Calculated properties

tetragonal K2TlTaSe4 (space group I-42m), at the lattice parameters of Rb2TlTaSe4
functional: LDA
calculated band gap: 1.85 eV

Sc6CuAuIn4 (space group I4/mmm), -1.5% biaxial strain in the (001) plane
functional: MACE-MPA-0 (machine-learned potential)
atomic volume: 21.1 Å^3/atom